Simulation summary

Mg2TlCs2F7 in I4/mmm was studied in r2SCAN, where its conduction-band density-of-states effective mass equals 2.6 m_e, its electron effective density of states (Nc) at room temperature equals 1.1e+20 cm⁻³, its energy difference between the first and second conduction bands equals 0.38 eV, its hole effective mass mh* equals 2.0 m_e, its valence-band density-of-states effective mass equals 4.7 m_e and its NV (300 K) equals 2.5e+20 cm⁻³.
Within r2SCAN, CeSrN2 in R-3m is found to have a conduction-band density-of-states effective mass of 9.4 m_e, an electron effective density of states (Nc) at room temperature of 7.3e+20 cm⁻³, an energy difference between the first and second conduction bands of 0.23 eV, a hole effective mass mh* of 1.1 m_e, a valence-band density-of-states effective mass of 3.7 m_e and a NV (300 K) of 1.8e+20 cm⁻³.
Within r2SCAN+U, MnMgF4 in P21/c is found to have a conduction-band density-of-states effective mass of 0.55 m_e, an electron effective density of states (Nc) at room temperature of 1e+19 cm⁻³, a CB1–CB2 separation within the CBM spin channel of 1.03 eV, a hole effective mass mh* of 35 m_e, a valence-band density-of-states effective mass of 25 m_e and a NV (300 K) of 3.1e+21 cm⁻³.
Within r2SCAN+U, CsU2P3O12 in P21/c is found to have a conduction-band density-of-states effective mass of 18 m_e, an electron effective density of states (Nc) at room temperature of 1.9e+21 cm⁻³, a CB1–CB2 separation within the CBM spin channel of 0.00 eV, an energy of the opposite-spin conduction band minimum above the CBM of 0.87 eV, a hole effective mass mh* of 47 m_e and a valence-band density-of-states effective mass of 11 m_e.
C26H32Cl4N4O2Pt in P-1 was studied in r2SCAN+rVV10, where its conduction-band density-of-states effective mass equals 17 m_e, its electron effective density of states (Nc) at room temperature equals 1.7e+21 cm⁻³, its energy difference between the first and second conduction bands equals 0.24 eV, its hole effective mass mh* equals 14 m_e, its valence-band density-of-states effective mass equals 8.9 m_e and its NV (300 K) equals 6.7e+20 cm⁻³.
Cr2Se9 in C2/c was studied in r2SCAN+rVV10, where its conduction-band density-of-states effective mass equals 4.4 m_e, its electron effective density of states (Nc) at room temperature equals 2.3e+20 cm⁻³, its CB1–CB2 separation within the CBM spin channel equals 0.00 eV, its hole effective mass mh* equals 3.4 m_e, its valence-band density-of-states effective mass equals 6.8 m_e and its NV (300 K) equals 4.5e+20 cm⁻³.
Within r2SCAN+rVV10, Cs2CaCdAs2 in P-4m2 is found to have a conduction-band density-of-states effective mass of 0.20 m_e, an electron effective density of states (Nc) at room temperature of 2.3e+18 cm⁻³, an energy difference between the first and second conduction bands of 0.80 eV, a hole effective mass mh* of 1.2 m_e, a valence-band density-of-states effective mass of 2.4 m_e and a NV (300 K) of 9.3e+19 cm⁻³.
CrSbPoO6 in P-31c was studied in r2SCAN+U, where its conduction-band density-of-states effective mass equals 1.4 m_e, its electron effective density of states (Nc) at room temperature equals 4e+19 cm⁻³, its CB1–CB2 separation within the CBM spin channel equals 0.00 eV, its hole effective mass mh* equals 5.6 m_e, its valence-band density-of-states effective mass equals 6.8 m_e and its NV (300 K) equals 4.5e+20 cm⁻³.
Cu3Mn2F12·12H2O in P-1 was studied in r2SCAN+U, where its conduction-band density-of-states effective mass equals 11 m_e, its electron effective density of states (Nc) at room temperature equals 9.7e+20 cm⁻³, its CB1–CB2 separation within the CBM spin channel equals 0.10 eV, its energy of the opposite-spin conduction band minimum above the CBM equals 2.17 eV, its hole effective mass mh* equals 5.2 m_e and its valence-band density-of-states effective mass equals 4.8 m_e.
Within r2SCAN, OsAg3Li2O6 in C2/m is found to have a conduction-band density-of-states effective mass of 3.6 m_e, an electron effective density of states (Nc) at room temperature of 1.7e+20 cm⁻³, a CB1–CB2 separation within the CBM spin channel of 0.05 eV, a hole effective mass mh* of 1.4 m_e, a valence-band density-of-states effective mass of 8.2 m_e and a NV (300 K) of 5.9e+20 cm⁻³.
TaCaNa5P4 in Cc was studied in r2SCAN, where its conduction-band density-of-states effective mass equals 0.83 m_e, its electron effective density of states (Nc) at room temperature equals 1.9e+19 cm⁻³, its energy difference between the first and second conduction bands equals 0.48 eV, its hole effective mass mh* equals 3.9 m_e, its valence-band density-of-states effective mass equals 8.6 m_e and its NV (300 K) equals 6.3e+20 cm⁻³.
AcGdO3 in Pnma was studied in r2SCAN, where its conduction-band density-of-states effective mass equals 0.37 m_e, its electron effective density of states (Nc) at room temperature equals 5.7e+18 cm⁻³, its CB1–CB2 separation within the CBM spin channel equals 0.35 eV, its hole effective mass mh* equals 4.4 m_e, its valence-band density-of-states effective mass equals 11 m_e and its NV (300 K) equals 9.4e+20 cm⁻³.
Within r2SCAN, RhCuSr3O6 in C2/c is found to have a conduction-band density-of-states effective mass of 5.4 m_e, an electron effective density of states (Nc) at room temperature of 3.1e+20 cm⁻³, a CB1–CB2 separation within the CBM spin channel of 0.00 eV, an energy of the opposite-spin conduction band minimum above the CBM of 0.74 eV, a hole effective mass mh* of 5.1 m_e and a valence-band density-of-states effective mass of 3.6 m_e.
Within r2SCAN+rVV10, C11H7N5 in Cc is found to have a conduction-band density-of-states effective mass of 6.3 m_e, an electron effective density of states (Nc) at room temperature of 3.9e+20 cm⁻³, an energy difference between the first and second conduction bands of 0.05 eV, a hole effective mass mh* of 3.8 m_e, a valence-band density-of-states effective mass of 5.9 m_e and a NV (300 K) of 3.6e+20 cm⁻³.
Within r2SCAN, Ta2Co2InSb in I-42d is found to have a conduction-band density-of-states effective mass of 1.9 m_e, an electron effective density of states (Nc) at room temperature of 6.6e+19 cm⁻³, an energy difference between the first and second conduction bands of 0.00 eV, a hole effective mass mh* of 0.69 m_e, a valence-band density-of-states effective mass of 1.3 m_e and a NV (300 K) of 3.7e+19 cm⁻³.
Li4Ag3SrF12 in Im-3 was studied in r2SCAN, where its conduction-band density-of-states effective mass equals 49 m_e, its electron effective density of states (Nc) at room temperature equals 8.6e+21 cm⁻³, its CB1–CB2 separation within the CBM spin channel equals 0.00 eV, its energy of the opposite-spin conduction band minimum above the CBM equals 3.59 eV, its energy separation to the next valence band of the same spin equals 0.00 eV and its energy distance to the opposite-spin VBM equals 0.50 eV.